Computed values

Within ωB97M-V//r2SCAN+rVV10, the etch step (*O)Si(CH3)3 + H2O(g) → (*O)Si(CH3)2(OH) + CH4(g) (H2O replacing CH3) on α-cristobalite SiO2(101) with 2.4 OSiMe3 and 2.4 OH per nm² (1.63 nm² cell) (remark: not checked against measurements; includes a rearrangement after desorption) is found to have a desorption energy of the gaseous product of -0.03 eV.